At the r²SCAN level, rhombohedral MgBe4CN2 (space group R-3m) shows an E_f of -0.9 eV atom⁻¹.
At the r2SCAN+U+rVV10 level, monoclinic Mn2Cl5 (space group Cc) shows an E_f of -1.4 eV atom⁻¹.